First-principles data

Formula, Space group, Method, Density [g/cm³], Energy above competing phases [meV/atom], Cohesive energy [eV/atom], experiment
nickel chromite (NiCr2O4), Fd-3m, r2SCAN, 5.27, 32, 5.33, density 5.27 g/cm³ (spinel)
W4O11Cl2, P6mm, r2SCAN, 5.25, 50, 5.97, -